Relaxed structures from a DFT study of Fe on Al's site in InAl7N8 (Cm)

They can include metastable forms and reference structures, such as a clean host or a free molecule. Learned potentials proposed many of the starting structures, and made any amorphous part.

A periodic cell (Al27FeIn4N32, charge +2, net moment 3 μB), relaxed in DD-RSH-CAM with forces of up to 0.14 eV/Å left:
64
Lattice="-5.0701 6.3149 5.4776 5.0701 6.3149 -5.4776 -5.1002 6.3149 -5.4806" pbc="T T T"
Al -0.032 10.972 -8.236
N -0.738 9.465 -7.43
Al -2.603 9.434 -7.268
Fe -2.546 12.63 -7.283
N -0.57 12.63 -7.269
Al -2.603 15.827 -7.268
N -2.986 6.315 -5.479
N 1.91 6.316 -5.46
In -0.003 9.473 -5.481
N 2.106 9.478 -5.472
Al -0.048 6.315 -5.449
Al -5.123 9.479 -5.45
N -3.17 9.472 -5.445
N -2.944 12.631 -5.447
Al -5.123 15.782 -5.45
N -3.17 15.789 -5.446
Al 2.552 7.891 -4.587
N -0.678 7.785 -4.475
Al -2.555 7.879 -4.531
N -5.755 8.003 -4.481
N -5.738 10.947 -4.472
Al -2.537 11.015 -4.49
N -0.669 11.149 -4.459
Al -2.537 14.247 -4.49
N -5.738 14.314 -4.472
N -5.755 17.258 -4.481
N 1.876 4.749 -2.755
N 1.876 7.882 -2.755
Al -5.102 7.973 -2.759
N -3.199 4.728 -2.71
Al -0.086 4.758 -2.735
N -3.199 7.904 -2.71
Al -0.087 7.873 -2.735
Al -5.104 11.043 -2.721
N -3.19 11.03 -2.71
Al -0.027 11.069 -2.716
Al -5.103 14.218 -2.722
N -3.19 14.23 -2.71
N -5.808 9.481 -1.953
N -0.72 12.63 -1.96
N -0.722 6.315 -1.949
Al -2.514 3.156 -1.822
N -0.585 3.167 -1.821
Al -2.618 6.316 -1.821
Al -2.513 9.475 -1.821
N -0.585 9.464 -1.82
Al -7.579 12.63 -1.82
N -5.669 12.631 -1.821
Al -2.607 12.63 -1.834
N -3.155 6.315 0.032
In -0.018 6.316 -0.005
In -5.074 9.473 -0.004
N -2.964 9.468 0.006
Al -5.085 6.315 0.114
Al -7.625 11.066 0.947
Al -2.519 11.055 0.89
Al -2.526 4.732 0.952
N -5.739 7.797 1.018
Al -2.526 7.899 0.952
N -5.748 11.161 1.002
N -3.176 4.747 2.756
Al -5.097 7.877 2.762
N -3.176 7.884 2.756
In -5.058 6.315 5.462

A periodic cell (Al27FeIn4N32, charge +3, net moment 2 μB), relaxed in HSE06:
64
Lattice="-5.0701 6.3149 5.4776 5.0701 6.3149 -5.4776 -5.1002 6.3149 -5.4806" pbc="T T T"
Al -0.048 10.992 -8.205
N -0.741 9.453 -7.429
Al -2.626 9.453 -7.302
Fe -2.534 12.63 -7.298
N -0.621 12.63 -7.257
Al -2.626 15.808 -7.302
N -2.941 6.315 -5.46
N 1.94 6.316 -5.463
N -3.174 9.477 -5.454
In 0.002 9.476 -5.505
N 2.097 9.462 -5.465
N -2.94 12.63 -5.462
N -3.174 15.783 -5.454
N -0.706 7.74 -4.472
Al -2.612 7.938 -4.493
Al 2.539 7.893 -4.536
N -5.734 8.006 -4.475
N -5.742 10.952 -4.483
Al -2.544 11.014 -4.502
N -0.669 11.139 -4.458
Al -2.544 14.246 -4.502
N -5.742 14.309 -4.483
N -5.734 17.255 -4.475
N -3.215 4.722 -2.694
N 1.888 4.73 -2.737
Al -0.035 4.76 -2.705
N -3.215 7.909 -2.694
Al -0.035 7.871 -2.705
N 1.888 7.901 -2.737
Al -5.118 7.954 -2.728
Al -5.101 11.039 -2.739
N -3.184 11.038 -2.714
Al -0.003 11.054 -2.713
Al -5.101 14.222 -2.739
N -3.184 14.223 -2.714
N -0.728 6.315 -1.961
N -5.811 9.492 -1.952
N -0.685 12.63 -1.965
Al -7.582 12.63 -1.876
Al -2.508 3.152 -1.82
N -0.585 3.168 -1.823
Al -2.617 6.316 -1.815
Al -2.507 9.479 -1.819
N -0.585 9.463 -1.822
N -5.667 12.63 -1.827
Al -2.597 12.63 -1.844
Al -0.021 3.173 0.023
N -3.157 6.315 0.033
In -0.012 6.315 -0.02
In -5.068 9.47 -0.027
N -2.973 9.484 0.013
Al -0.021 9.459 0.023
Al -5.049 12.63 -0.036
In -0.054 12.63 -0.008
Al -5.075 6.316 0.08
Al -2.531 11.053 0.941
Al -2.533 4.735 0.956
N -5.739 7.807 1.02
Al -2.533 7.896 0.956
Al -7.682 11.008 0.985
N -5.776 11.206 1.006
N -3.167 4.756 2.761
Al -5.073 7.892 2.765
N -3.167 7.875 2.761
